First-principles data

Task: estimate the r2SCAN meta-GGA result for Y10Al3Bi3 (space group P-62m, No. 189).
Answer: EFG V_zz (Al) 2.06 ×10²¹ V/m², EFG asymmetry (Al) 0.26, magnitude of the Al quadrupole coupling constant 7.30 MHz, max. NQR freq. (Al) 2.16 MHz, EFG V_zz (Bi) 24.8 ×10²¹ V/m² and EFG asymmetry (Bi) 0.27